Si2GeSn (Cm) was studied in DFT-r2SCAN, where its average distance between Ge and its 4 nearest neighbours equals 2.485 angstrom.

Within DFT-PBE, monoclinic GeC₃Si₄O₁₆ (C2) is found to have an average distance between Ge and its 4 nearest neighbours of 1.742 angstrom and an average distance between C and its 4 nearest neighbours of 1.394 angstrom.

monoclinic Ti₂GeO₆ (C2) was studied in DFT-PBE, where its average distance between Ge and its 4 nearest neighbours equals 1.761 angstrom and its average distance between Ti and its 4 nearest neighbours equals 1.817 angstrom.

orthorhombic HfZrNbGeO₈ (P222) was studied in DFT-PBE, where its average distance between Ge and its 4 nearest neighbours equals 1.802 angstrom.

Within DFT (LDA), monoclinic GeSi₅ (C2/m) is found to have an average distance between Ge and its 4 nearest neighbours of 2.376 angstrom.